Calculated properties

FeSnSbO6 (space group P42nm) by r²SCAN+U → √⟨u_c²⟩ of Fe at 298 K 0.054 Å, u_rms of Fe perpendicular to c at 298 K 0.066 Å, √⟨u_c²⟩ of Sn at 298 K 0.048 Å, u_rms of Sn perpendicular to c at 298 K 0.057 Å, √⟨u_c²⟩ of Sb at 298 K 0.046 Å, u_rms of Sb perpendicular to c at 298 K 0.053 Å
orthorhombic AlAs₃Sr₃ (space group Cmce, #64) by r²SCAN+rVV10 → RMS atomic displacement (Sr, a axis, 298 K) 0.107 Å, root-mean-square displacement of strontium atoms along b at 298 K 0.109 Å, √⟨u_c²⟩ of Sr at 298 K 0.103 Å, RMS atomic displacement (Al, a axis, 298 K) 0.094 Å, root-mean-square displacement of aluminum atoms along b at 298 K 0.093 Å, √⟨u_c²⟩ of Al at 298 K 0.095 Å
tetragonal FeO₆TaTi (space group P4₂nm, #102) by r²SCAN+U → √⟨u_c²⟩ of Fe at 298 K 0.059 Å, u_rms of Fe perpendicular to c at 298 K 0.071 Å, √⟨u_c²⟩ of Ti at 298 K 0.067 Å, u_rms of Ti perpendicular to c at 298 K 0.084 Å, √⟨u_c²⟩ of Ta at 298 K 0.061 Å, u_rms of Ta perpendicular to c at 298 K 0.073 Å
monoclinic As₂S₂Se (space group P2₁/c, #14) by r²SCAN+rVV10 → RMS atomic displacement (As, a axis, 298 K) 0.136 Å, root-mean-square displacement of arsenic atoms along b at 298 K 0.125 Å, √⟨u_c²⟩ of As at 298 K 0.111 Å, RMS atomic displacement (Se, a axis, 298 K) 0.145 Å, root-mean-square displacement of selenium atoms along b at 298 K 0.116 Å, √⟨u_c²⟩ of Se at 298 K 0.119 Å
α-C₂Th (space group C2/c, #15) by r2SCAN → RMS atomic displacement (Th, a axis, 298 K) 0.068 Å, root-mean-square displacement of thorium atoms along b at 298 K 0.068 Å, √⟨u_c²⟩ of Th at 298 K 0.071 Å, RMS atomic displacement (C, a axis, 298 K) 0.082 Å, root-mean-square displacement of carbon atoms along b at 298 K 0.081 Å, √⟨u_c²⟩ of C at 298 K 0.082 Å
tetragonal HfPt₄Sb₄Zr₂ (space group I4̄2m, #121) by r2SCAN → √⟨u_c²⟩ of Sb at 298 K 0.071 Å, u_rms of Sb perpendicular to c at 298 K 0.072 Å
monoclinic BiRuS (space group P2₁/c, #14) by r2SCAN → RMS atomic displacement (S, a axis, 298 K) 0.065 Å, root-mean-square displacement of sulfur atoms along b at 298 K 0.065 Å, √⟨u_c²⟩ of S at 298 K 0.065 Å
monoclinic AgN₂O₆Rb (space group P2₁/c, #14) by r2SCAN → RMS atomic displacement (Rb, a axis, 298 K) 0.153 Å, root-mean-square displacement of rubidium atoms along b at 298 K 0.154 Å, √⟨u_c²⟩ of Rb at 298 K 0.166 Å, RMS atomic displacement (Ag, a axis, 298 K) 0.179 Å, root-mean-square displacement of silver atoms along b at 298 K 0.158 Å, √⟨u_c²⟩ of Ag at 298 K 0.188 Å